Computed values

* (001) ordered Si0.5Sn0.5 surface (Pnnm), H-capped slab of thickness 10.6 Å: HSE computed smallest direct gap 1.732 eV, surface energy relative to the bulk and H2 molecules 0.265 J/m²
* Ca2Ni3O8 (C2/m), (110) surface, 10.0 Å film: HSEsol computed smallest direct gap 2.009 eV